Calculated properties

With PBE+D3(BJ), we obtain for ScNbSe<sub>4</sub> (P-6m2, no. 187) an E<sub>f</sub> of -0.92 eV/atom.
Calculations on ordered Cd<sub>0.5</sub>Hg<sub>0.25</sub>Zn<sub>0.25</sub>Se (P3m1, no. 156) with r2SCAN yield a conduction-band effective mass of 0.06 m0.
Calculations on lithia (Pn-3m, no. 224) with PET-OMat-S (machine-learned potential) yield a lowest optical-branch frequency at the BZ center (negative for an imaginary mode) of -134.7 cm^-1.
Calculations on Ca2AlTaO6 (I4/m) with revPBE yield a calculated band gap E<sub>g</sub> of 4.16 eV.
Calculations on ordered Sn<sub>0.5</sub>Ge<sub>0.5</sub>S<sub>2</sub> (P2/m, no. 10) (+2.25% shear strain between [010] and [001]) with PBE+D3(BJ) yield a calculated min. direct gap of 1.034 eV.
With PBEsol, we obtain for Hg2MgZnS4 (P3m1) (P3m1 order with 10% unlike pairs) an E<sub>f</sub> of -0.62 eV/atom.
With mBJ, we obtain for YLuTa<sub>2</sub>O<sub>8</sub> (C2, no. 5) (-2.4% biaxial strain in the (001) plane) a calculated band gap E<sub>g</sub> of 5.21 eV.
With GW (G0W0@PBE), we obtain for ordered Al<sub>0.5</sub>Ga<sub>0.5</sub>P<sub>0.5</sub>As<sub>0.5</sub> (Pmc2<sub>1</sub>, no. 26) (at 2 GPa) (remark: doubtful: the k-points may have missed a band edge, or a crossing of bands) a calculated band gap E<sub>g</sub> of 1.79 eV.
Calculations on α-cobalt (P6<sub>3</sub>/mmc, no. 194) with EAM (force field) yield a bulk modulus B<sub>0</sub> of 189 GPa. When it is measured, the bulk modulus is 186 GPa (298 K).
Calculations on ordered In<sub>0.5</sub>Sc<sub>0.5</sub>N (Pna2<sub>1</sub>, no. 33) with PBEsol yield a volume per atom of 14.8 Å3/atom.
Calculations on BaNiV2O7 (Pmmn) with r2SCAN yield a total magnetic moment per atom of 0.29 μ_B/atom.
Calculations on ordered SnSe<sub>1.25</sub>S<sub>0.75</sub> (Cm, no. 8) (-1% uniaxial strain along [100]) with PBE+D3 (remark: doubtful) yield a hole effective mass (harmonic mean over directions) of 0.741 m0.
Calculations on ordered Si<sub>0.5</sub>Ge<sub>0.5</sub> (P3m1, no. 156) (+1.6% biaxial strain in the (0001) plane) with PBE yield a calculated band gap E<sub>g</sub> of 0.17 eV. Measurements on Si0.5Ge0.5 (alloy, amorphous) find an optical gap of 1.43 eV (film, hydrogenated a-Si,Ge:H, about 50 at.% Ge, magnetron sputtered, Tauc plot).
With PET-MAD-S 1.6 (machine-learned potential), we obtain for ordered Ta<sub>0.75</sub>Nb<sub>0.25</sub>C (R-3m, no. 166) an elastic stiffness c44 of 197.7 GPa.
Calculations on Hg<sub>3</sub>SeTe<sub>2</sub> (C222, no. 21) (on the lattice of Cd3SeTe2) with r2SCAN yield a nearest-neighbor distance averaged over all atoms of 2.789 Å and a mean Hg-site bond distance (CN = 4) of 2.812 Å.
Calculations on Zn<sub>3</sub>S<sub>2</sub>Se (P3m1, no. 156) (at 4 GPa) with vdW-DF2 yield a volume per atom of 21.9 Å3/atom.